Computed values

Q: What does r²SCAN+rVV10 give for POCl3 adsorbed on hydroxylated α-Al2O3(0001), with 15.3 bridging OH per nm² (coverage 0.73 per nm², intact)?
A: The shortest donor-H-to-acceptor distance in O-H···O hydrogen bonds from the surface is 2.21 Å, the largest change in P–Cl bond distance upon adsorption is -0.018 Å and the largest change in P–O bond distance upon adsorption is 0.007 Å.